At the r2SCAN on r2SCAN+rVV10 geometries level, a surface Cu atom (bonded to 9 Cu, and to C and Co of the adsorbate; 0.1 Å above the adsorbate-free surface's top heavy atom) beside the adsorbed product of the step CoCp(CO)2 → Co(C5H5)(CO)* + CO* on bare Cu(111) surface (coverage 1.14 per nm²) (remark: not fully relaxed in its magnetic state; the product may have lower forms) shows a Cu Bader charge (ground state) of 0.06 e and a final-state Bader charge of Cu, including the core-hole charge of 0.56 e.